Q: What does r2SCAN give for cleavage through a sheet of Ru on Cu sites in the (100) plane of Cu [Fm-3m] (3.92 Ru per nm² or 1 per 4 primitive cells of the plane, neutral cell, cut between atomic planes 1.79 Å apart)?
A: The decohesion stress at 0.25 Å opening without atomic relaxation is 19.9 GPa, the decohesion stress at 0.45 Å opening without atomic relaxation is 25.6 GPa, the decohesion stress at 0.56 Å opening without atomic relaxation is 26.1 GPa, the decohesion stress at 0.65 Å opening without atomic relaxation is 25.8 GPa, the decohesion stress at 0.9 Å opening without atomic relaxation is 22.7 GPa and the decohesion stress at 1.4 Å opening without atomic relaxation is 13.8 GPa.